DFT results

formula  space group  case  theory  remark  result
CuScF2Br2  P4mm  at the lattice parameters of CuScF2Cl2  DFT (LDA)  -  density of states within about 0.2 eV of the Fermi energy 0.155 states/eV per atom
MgCu4Sn  F-43m  -  BLYP  doubtful  density of states within about 0.2 eV of the Fermi energy 0.142 states/eV per atom
orthorhombic Ag3Sn  -  biaxially strained by +1.6% in the (010) plane  DFT-PBE  -  density of states within about 0.2 eV of the Fermi energy 0.286 states/eV per atom; total energy per atom referenced to zero strain 3.446 meV/atom; mean in-plane normal stress in the tension-positive convention 1.750 GPa
B2 RuGa  -  -  DFT-PBE  -  density of states within about 0.2 eV of the Fermi energy 0.918 states/eV per atom; avg. Fermi velocity v_F 4.712 10⁵ m/s; ħω_p (directional average) 7.306 eV; ⟨ρλ⟩ (orientational average) 5.823 10⁻¹⁶ Ω m²